Simulation summary

When RbYIn2I6 [R3] is calculated with r²SCAN, the elastic stiffness coefficient c33 is 11.28 GPa, the elastic stiffness coefficient c44 is 4.60 GPa, the νH is 0.422, the longitudinal sound velocity vl (polycrystalline) is 1.833 km/s, the shear sound speed (polycrystalline) is 0.672 km/s and the elastic Debye temperature θD is 62.35 K.
When the neutral point defect Sn_S in Pd3Sn2S2 [I2_13] (28-site supercell) is calculated with PBEsol+DMFT, the maximum long-time d-shell magnetic moment in the paramagnetic phase is 0.029 μB and the highest instantaneous on-site magnetic moment of the d electrons is 0.794 μB.
When Au3In4Sn2 (100) [I-4m2] (9.3-Å-thick slab) is calculated with r2SCAN+SOC, the average DOS within approximately ±0.2 eV of the Fermi level is 0.396 states/eV per atom.
When Ca2AlSi [Amm2] is calculated with HSE06, the calculated band-gap energy is 0.00 eV.
When Mo substituting for Al (site 1 of 3) in Al4CO4 [Cmc21] (1 in 24) is calculated with HSE06, the calculated max. energy gap near EF is 2.612 eV, the calculated energy of the lowest unoccupied state relative to the highest occupied state is 1.610 eV, the total spin moment ms of the cell is 1 μB and the largest atomic spin magnetic moment is 0.520 μB.
We ran r²SCAN on Sr2Au4Ga3Ge [C222] and found that its average DOS within approximately ±0.4 eV of the Fermi level is 0.391 states/eV per atom.
We ran PBEsol on the point defect Si_As in Sc4AsS2 [P2_1/m] (1 in every 4 substituted) (remark: doubtful: it relaxed to a cell whose proportions differ from the given one's by over 8%) and found that its average DOS within approximately ±0.4 eV of the Fermi level is 0.594 states/eV per atom.
We ran r2SCAN+rVV10 on TiNb3MoNi [I4/mmm] and found that its formation energy per atom is -0.11 eV per atom.
We ran AM05 on D0c Pt3Al and found that its average DOS within approximately ±0.4 eV of the Fermi level is 0.510 states/eV per atom.
We ran LDA on Se substituting for I in a sheet of SrHI (1 in 8) (remark: doubtful) and found that its VBM depth below vacuum is 6.12 eV.
When Nb substituting for V in tetragonal scheelite BiVO4 [I41/a] (1 in 4) is calculated with HSE06, the calculated max. energy gap near EF is 3.307 eV and the calculated energy of the lowest unoccupied state relative to the highest occupied state is 3.307 eV.
When a sheet of ThSe2Cl2 [C2/m] (1 layer thick) is calculated with HSE12, the average electron effective mass is 1.35 m_0.
We ran PBEsol on the point defect Ni_Mn in Mn3Fe2Si3 [P6_3/mcm] (1 in every 12 substituted) (remark: doubtful) and found that its lattice parameter a is 6.656 Å, its unit-cell edge length c is 4.619 Å, its average bond length at the dopant site (15 nearest neighbors) is 2.675 Å and its relative variation of the volume per atom is 2.646 %.
We ran r²SCAN on Fe2NiPt [P4/mmm] and found that its average DOS within approximately ±0.4 eV of the Fermi level is 0.620 states/eV per atom, its spin polarization P close to the Fermi level is -56.64 %, its largest atomic spin magnetic moment is 3.086 μB and its mixing enthalpy with respect to P4/mmm FePt and P4/mmm FeNi is -20.94 meV/atom.
When GeSi5 [R32] is calculated with HSE06, the calculated direct band gap is 1.476 eV.
When monoclinic NaSbS2 (001) (11.3-Å-thick slab) is calculated with HSEsol, the electron affinity (EA) is 3.83 eV.
When Nb2WRuO8 (010) [Cmmm] (10.3-Å-thick slab) is calculated with r²SCAN, the E_vac − EF is 3.98 eV.
When LiMgPtSb [F-43m] is calculated with rMS-RPBEl, the average DOS within approximately ±0.2 eV of the Fermi level is 0.118 states/eV per atom.
When TaNbRh6 [P4/mmm] is calculated with PBEsol, the average DOS within approximately ±0.4 eV of the Fermi level is 0.610 states/eV per atom and the mixing enthalpy with respect to Pm-3m TaRh3 and Pm-3m NbRh3 is 0.675 meV/atom.
We ran vdW-DF-C09 on the neutral point defect v_Si (site 1 of 2) in NbWSi2C4 [P3m1] (32-site supercell) and found that its average DOS within approximately ±0.4 eV of the Fermi level is 0.418 states/eV per atom.
We ran sX-LDA on RbKMgH4 (100) [I4mm] (8.1-Å-thick slab) and found that its calculated band-gap energy is 3.04 eV.
When KRbAsOF5 [Imm2] is calculated with r²SCAN, the atomic volume is 16.4 Å3/atom.
We ran rev-vdW-DF2 on Ba2SrPd [Immm] (remark: doubtful: it includes the strain energy of another functional's geometry) and found that its formation energy per atom is -0.34 eV per atom.
When a neutral Cs vacancy in Cs2UBr6 [Fm-3m] (36-atom cell) is calculated with PBEsol, the total spin moment ms of the cell is 7 μB and the largest atomic spin magnetic moment is 1.715 μB.